Computed values

We ran HSE06 at r2SCAN's lattice on Cd on In's site next to interstitial H in zinc-blende InP (F-43m) (charge 0, C3v symmetry) and found that its bond length r(H–P) at the defect centre (64-site cell, one-point Brillouin-zone sampling) is 1.410 Å.